DFT results

crystal; case; theory; remark; result
a-SiO2 terminated by OSi(CH3)3 (2.1 nm⁻²) and OH (2.1 nm⁻²); O atom (bonded to C and Si of the surface) of reacted atomic O (turned into CH3O (with CH3 from the slab, on Si)), coverage 0.69 × 10¹⁴ cm⁻²; HSE06 ΔSCF on r²SCAN+rVV10 geometries; "its lab check passed, but had no case like this; one small patch, and a learned potential made the glass; the surface is metastable, as it has a lower form; other products may be lower"; "O 1s binding energy (referenced to the vacuum level of the adsorbate-free surface, calibrated to one measured line) 536.93 eV; O 1s core-level shift with respect to the substrate line -0.62 eV"
hydroxylated wurtzite ZnO(0001), with 5.6 bridging OH per nm²; "surface O atom (bonded to H and Zn, and to Ta of the adsorbate; donating an H bond to O; 0.4 Å above the adsorbate-free surface's top heavy atom) beside the adsorbed product of the step O-H* + Ta(NMe2)5 → O-Ta(NMe2)4* + HNMe2, coverage 0.92 per nm²"; r²SCAN ΔSCF on r²SCAN+rVV10 geometries; "its lab check passed, but had no case like this; the slab has an unscreened polarization field; the slab's own field lowers the top's lines by roughly 0.2 eV against the substrate's; the product may have lower forms"; "O 1s binding energy (referenced to the vacuum level of the adsorbate-free surface, calibrated to one measured line) 533.89 eV; O 1s core-level shift with respect to the substrate line 0.62 eV; initial-state O 1s chemical shift referenced to the substrate signal -0.16 eV"
Ge(100)-(2×1), with one OH and one H on each dimer, and every OH on the same side of the row; "O atom (in HO4Ru; bonded to H and Ru; accepting an H bond from O) of reacted RuO4 (turned into HO4Ru (with H from the slab, on Ge)), coverage 0.78 per nm²"; PBEsol ΔSCF on r²SCAN+rVV10 geometries; "its lab check passed, but had no case like this; other products may be lower"; O 1s binding energy (referenced to the vacuum level of the adsorbate-free surface, calibrated to one measured line) 535.99 eV
amorphous Al2O3 bearing 7.2 OH groups per square nanometer; "surface O atom (bonded to H and Al, and to Hf of the adsorbate; donating an H bond to O; 0.6 Å below the adsorbate-free surface's top heavy atom) beside intact adsorbed Hf(MeCp)2Me(OMe), coverage 0.45 × 10¹⁴ cm⁻²"; r²SCAN ΔSCF on r²SCAN+rVV10 geometries; "its lab check passed, but had no case like this; one small patch, and a learned potential made the glass; the surface is metastable, as it has a lower form; a bond of the surface opens"; "O 1s binding energy (referenced to the vacuum level of the adsorbate-free surface, calibrated to one measured line) 536.41 eV; O 1s core-level shift with respect to the substrate line 0.38 eV; initial-state O 1s chemical shift referenced to the substrate signal 0.12 eV; O 1s final-state shift vs. the substrate line 0.26 eV"
hydroxylated monoclinic HfO2(001), with 7.6 bridging OH per nm²; "surface O atom (bonded to H and 2 Hf; donating an H bond to O; 0.2 Å below the adsorbate-free surface's top heavy atom) beside the adsorbed product of the step O-HfCl3* + H2O → O-HfCl2(OH)* + HCl (earlier: HfCl4 binds at O-H and loses Cl as HCl), coverage 0.95 per nm²"; r²SCAN ΔSCF on r²SCAN+rVV10 geometries; "its lab check passed, but had no case like this; the product may have lower forms"; "O 1s binding energy (referenced to the vacuum level of the adsorbate-free surface, calibrated to one measured line) 536.26 eV; O 1s core-level shift with respect to the substrate line 0.96 eV; initial-state O 1s chemical shift referenced to the substrate signal 0.14 eV; O 1s final-state shift vs. the substrate line 0.82 eV"
hydroxylated monoclinic ZrO2(-111), with 4.5 bridging OH per nm²; "surface O atom (bonded to 3 Zr, and to Hf of the adsorbate; 1.0 Å below the adsorbate-free surface's top heavy atom) beside intact adsorbed Hf(OMe)4, coverage 0.75 per nm²"; r²SCAN ΔSCF on r²SCAN+rVV10 geometries; "its lab check passed, but had no case like this; a bond of the surface opens"; "O 1s binding energy (referenced to the vacuum level of the adsorbate-free surface, calibrated to one measured line) 534.78 eV; O 1s core-level shift with respect to the substrate line 0.12 eV; initial-state O 1s chemical shift referenced to the substrate signal 0.02 eV; O 1s final-state shift vs. the substrate line 0.10 eV"
bare Pd(111) surface; "O atom (in C5MoO5; bonded to C and Mo) of reacted Mo(CO)6 (split into C5MoO5 (on Pd) and CO (on Pd)), coverage 0.95 × 10¹⁴ cm⁻²"; RPBE ΔSCF on r²SCAN+rVV10 geometries; "its lab check passed, but had no case like this; other products may be lower"; O 1s core-level binding energy relative to E_F (calibrated against one experimental peak) 531.10 eV
bare GaN(10-10); O atom (bonded to C and Al, and to Ga of the surface) of intact adsorbed AlMe2(OiPr), coverage 1.01 per nm²; PBEsol ΔSCF on r²SCAN+rVV10 geometries; "its lab check passed, but had no case like this; at best metastable, as a reacted form is lower"; O 1s binding energy (referenced to the vacuum level of the adsorbate-free surface, calibrated to one measured line) 536.83 eV
bare Si0.5Ge0.5(100), with buckled dimers (p(2×2)); "O atom (in C5MoO5; bonded to C; one of 5 alike) of reacted Mo(CO)6 (split into C5MoO5 (on Ge and Si) and CO (on Si)), coverage 0.82 per nm²"; HSE06 ΔSCF on r²SCAN+rVV10 geometries; "its lab check passed, but had no case like this; one random arrangement of the alloy; other products may be lower; less sure, as electrons probably drifted into a level that the hole pulls down"; O 1s binding energy (referenced to the vacuum level of the adsorbate-free surface, calibrated to one measured line) 537.92 eV
amorphous InGaZnO4 bearing 6.9 OH groups per square nanometer; "surface O atom (bonded to 2 Ga, and to Sn of the adsorbate; 1.6 Å below the adsorbate-free surface's top heavy atom) beside the adsorbed product of the step O-Sn(NMe2)3* + H2O → O-Sn(NMe2)2(OH)* + HNMe2 (earlier: Sn(NMe2)4 binds at O-H and loses NMe2 as HNMe2), coverage 0.86 × 10¹⁴ cm⁻²"; PBEsol ΔSCF on r²SCAN+rVV10 geometries; "its lab check passed, but had no case like this; one small patch, and a learned potential made the glass; the surface is metastable, as it has a lower form; the product may have lower forms"; "O 1s binding energy (referenced to the vacuum level of the adsorbate-free surface, calibrated to one measured line) 535.24 eV; O 1s core-level shift with respect to the substrate line 0.60 eV"
AlN(10-10), with one OH on each top Al and one H on each top N; "surface O atom (bonded to 2 H and Al; donating an H bond to Br, donating an H bond to O; 0.1 Å above the adsorbate-free surface's top heavy atom) beside reacted HBr (split into Br (with no bond to the surface) and H (on O)), coverage 1.08 per nm²"; r²SCAN ΔSCF on r²SCAN+rVV10 geometries; "its lab check passed, but had no case like this; the surface is metastable, as it has a lower form; other products may be lower"; O 1s binding energy (referenced to the vacuum level of the adsorbate-free surface, calibrated to one measured line) 538.45 eV
clean rutile TiO2(110); "O atom (in CH3O; bonded to C, and to Ti of the surface) of the adsorbed product of the step MeOH → OMe* + H* (MeOH dissociates at a bond to H), coverage 0.87 × 10¹⁴ cm⁻²"; r²SCAN ΔSCF on r²SCAN+rVV10 geometries; the product may have lower forms; "O 1s binding energy (referenced to the vacuum level of the adsorbate-free surface, calibrated to one measured line) 537.01 eV; O 1s core-level shift with respect to the substrate line 0.95 eV; initial-state O 1s chemical shift referenced to the substrate signal 0.18 eV; O 1s final-state shift vs. the substrate line 0.77 eV"
clean (110)-oriented GaAs surface; O atom (bonded to C, and to Ga of the surface) of intact adsorbed hexafluoroacetylacetone (enol), coverage 0.74 × 10¹⁴ cm⁻²; r²SCAN ΔSCF on r²SCAN+rVV10 geometries; its lab check passed, but had no case like this; O 1s binding energy (referenced to the vacuum level of the adsorbate-free surface, calibrated to one measured line) 536.17 eV
hexagonal La2O3 with a bare (0001) surface; O atom (bonded to C, and to 3 La of the surface) of intact adsorbed Mo(CO)6, coverage 0.83 × 10¹⁴ cm⁻²; r²SCAN ΔSCF on r²SCAN+rVV10 geometries; "its lab check passed, but had no case like this; a bond of the surface opens; a little less sure, as it converged slowly"; O 1s binding energy (referenced to the vacuum level of the adsorbate-free surface, calibrated to one measured line) 535.61 eV
bare (010)-oriented β-Ga2O3 surface; O atom (bonded to Mo) of intact adsorbed MoO2Cl2, coverage 0.73 × 10¹⁴ cm⁻²; HSE06 ΔSCF on r²SCAN+rVV10 geometries; "its lab check passed, but had no case like this; the surface is metastable, as it has a lower form; at best metastable, as a reacted form is lower; less sure, as electrons probably drifted into a level that the hole pulls down"; "O 1s binding energy (referenced to the vacuum level of the adsorbate-free surface, calibrated to one measured line) 537.09 eV; O 1s core-level shift with respect to the substrate line 0.80 eV"
bare bixbyite In2O3(111); "surface O atom (bonded to In, and to Cl of the adsorbate; 0.8 Å above the adsorbate-free surface's top heavy atom) beside reacted ClF3 (split into ClF2 (on In and O) and F (on In)), coverage 0.56 per nm²"; r²SCAN ΔSCF on r²SCAN+rVV10 geometries; "its lab check passed, but had no case like this; other products may be lower; less sure, as electrons probably drifted into a level that the hole pulls down"; "O 1s binding energy (referenced to the vacuum level of the adsorbate-free surface, calibrated to one measured line) 538.18 eV; O 1s core-level shift with respect to the substrate line 3.24 eV; O 1s final-state shift vs. the substrate line 1.11 eV"
W(110)/m-HfO2(010)/W(110) MIM stack; "O atom (bonded to 1 Si at 1.86 Å and 3 W at 2.09 to 2.31 Å; bonded to the added Si; 1.4 Å outside the electrode's outer plane) at Si on Hf's site (2.8 Å into the monoclinic HfO2(010) from the electrode's outer plane) in a stack"; LAK ΔSCF on r²SCAN geometries; "atoms' shifts narrowly missed their lab check; one small model of the interface; includes a wider rearrangement of the stack; atoms move off their sites; the oxide's binding energies are probably too high"; O 1s BE (vs. E_F, calibrated to one measured line) 531.06 eV
Pt(111)/a-ZrO2/Pt(111); "O atom (bonded to 1 Pt at 2.05 Å and 2 Zr at 2.07 to 2.14 Å; 2.1 Å into the amorphous ZrO2 from the electrode's outer plane) in a stack"; r²SCAN ΔSCF; "atoms' shifts narrowly missed their lab check; one small model of the interface; the oxide's binding energies are probably too high"; O 1s BE (vs. E_F, calibrated to one measured line) 529.20 eV
clean (111)-oriented Cu2O surface; "surface O atom (bonded to H and 3 Cu; donating an H bond to O; 0.2 Å below the adsorbate-free surface's top heavy atom) beside reacted CF3COOH (split into C2F3O2 (on Cu) and H (on O)), coverage 0.81 × 10¹⁴ cm⁻²"; PBEsol ΔSCF on r²SCAN+rVV10 geometries; "its lab check passed, but had no case like this; another termination may be more stable; the surface is metastable, as it has a lower form; includes a rearrangement of the slab; other products may be lower"; "O 1s binding energy (referenced to the vacuum level of the adsorbate-free surface, calibrated to one measured line) 537.22 eV; O 1s core-level shift with respect to the substrate line 1.21 eV"
monoclinic-phase HfO2(001) capacitor with Ti3AlC(001) electrodes; "O atom (bonded to 1 Al at 1.86 Å and 2 Hf at 2.03 to 2.08 Å; 3.1 Å from the defect's centre; 2.0 Å into the monoclinic HfO2(001) from the electrode's outer plane) at Si on Ti's site (in the electrode's outer plane) in a stack"; PBEsol ΔSCF on r²SCAN geometries; "atoms' shifts narrowly missed their lab check; one small model of the interface; atoms move off their sites; the stack's own moments are left out; the oxide's binding energies are probably too high"; O 1s BE (vs. E_F, calibrated to one measured line) 531.23 eV
NH2/NH-terminated β-Si3N4(0001) with 6.0 NH2 nm⁻² and 6.0 NH nm⁻²; "O atom (in C6H14O3V; bonded to C and V; accepting an H bond from N; one of 2 alike) of the adsorbed product of the step N-H* + VO(OiPr)3 → N-VO(OiPr)2* + iPrOH, coverage 0.67 × 10¹⁴ cm⁻²"; HSE06 ΔSCF on r²SCAN+rVV10 geometries; "its lab check passed, but had no case like this; the product may have lower forms"; O 1s binding energy (referenced to the vacuum level of the adsorbate-free surface, calibrated to one measured line) 535.55 eV
TiN(111) slab capped by a complete O plane in place of the next N plane, with one O–H bond per three capping O atoms; "surface O atom (bonded to 3 Ti, and to Zn of the adsorbate; 0.1 Å below the adsorbate-free surface's top heavy atom; one of 3 alike) beside the adsorbed product of the step O-H* + ZnEt2 → O-ZnEt* + C2H6, coverage 1.08 × 10¹⁴ cm⁻²"; r²SCAN ΔSCF on r²SCAN+rVV10 geometries; "its lab check passed, but had no case like this; an idealized termination; the product may have lower forms"; O 1s core-level binding energy relative to E_F (calibrated against one experimental peak) 530.36 eV
bare W(110); O atom (bonded to 2 H, and to W of the surface) of intact adsorbed H2O, coverage 0.88 per nm²; PBEsol ΔSCF on r²SCAN+rVV10 geometries; its lab check passed, but had no case like this; O 1s core-level binding energy relative to E_F (calibrated against one experimental peak) 533.67 eV
Pt(111)/a-Al2O3/Pt(111); "O atom (bonded to 2 Al at 1.74 to 1.75 Å and 1 Pt at 2.07 Å; 1.9 Å into the amorphous Al2O3 from the electrode's outer plane) in a stack"; PBEsol ΔSCF on r²SCAN geometries; "atoms' shifts narrowly missed their lab check; one small model of the interface; the oxide's binding energies are probably too high"; O 1s BE (vs. E_F, calibrated to one measured line) 529.78 eV